[HSE06+BSE] RhBiSe [P2_13], at 6 GPa: median energy of the optical transitions = 2.350 eV
[r2SCAN] Bi2O2Se [I4/mmm]: median energy of the optical transitions = 4.197 eV
[r2SCAN] AgAlO2 [P63/mmc], +2.4% biaxial strain in the (11-20) plane: median energy of the optical transitions = 5.070 eV, energy relative to the unstrained cell = 15.90 meV/atom, mean in-plane stress, positive in tension = 9.459 GPa
[RS-DDH] ordered AlP0.4As0.6 [I-4m2], at 2 GPa: median energy of the optical transitions = 5.623 eV
[r2SCAN] caesium hexafluorobromate [R-3m]: median energy of the optical transitions = 7.726 eV
[TPSS] GeO2 [Pbca]: median energy of the optical transitions = 10.40 eV
[LAK] Cs2CuRhF6 [Fm-3m]: median energy of the optical transitions = 1.283 eV
[rev-vdW-DF2] B2PN [Amm2]: median energy of the optical transitions = 3.362 eV
[r2SCAN] Na4Y2ScInS8 [C2/m], +1% biaxial strain in the (100) plane: median energy of the optical transitions = 6.193 eV, energy relative to the unstrained cell = 1.396 meV/atom, mean in-plane stress, positive in tension = 1.080 GPa
[PBEsol] Cs3InF6 [I4/mmm], on the lattice of Cs3TlF6: median energy of the optical transitions = 12.88 eV
[r²SCAN+D4] N [C2221], at 1 GPa: median energy of the optical transitions = 11.97 eV
[HSE06] Ag3AlGa2S6 [P31m], P31m order with 33% unlike pairs: median energy of the optical transitions = 6.298 eV, energy relative to the P31m order with 67% unlike pairs = -0.048 meV/atom